HSE06 ΔSCF on r2SCAN geometries run on amorphous indium-zinc oxide (5:1 In:Zn), In atom (with a share of the trapped electrons; neighbours O at 2.09, 2.24, 2.30, 2.35 and 2.61 Å; nearest metal In at 2.83 Å; 2.66 Å from the defect) at interstitial H (charge -1; as a hydroxyl; nearest metals In at 2.4 Å, In at 2.7 Å, In at 2.7 Å, In at 2.7 Å and In at 2.8 Å) (remark: not checked against measurements; a learned potential made the glass; it may ionize in a larger cell; metals trap two of the electrons, and in HSE06 such forms are almost never as stable as charge +1; without the cell's charged background, about 0.2 eV higher per unit of positive charge) finished: In 3d BE shift vs. mean In BE of the defect-free film = -0.55 eV
optB88-vdW//r2SCAN+rVV10 run on AlN(0001) with 0.75 ML NH₂ + 0.25 ML NH₃ on the surface Al atoms, reaction AcOH → C2H3O2* + H* (AcOH = acetic acid), 1.00 nm² surface unit cell (remark: r2SCAN+rVV10 missed its lab check on barriers; the polar slab has an unscreened field) finished: energy barrier with respect to the adsorbed state = 0.01 eV, ETS relative to the separated reactants = -0.60 eV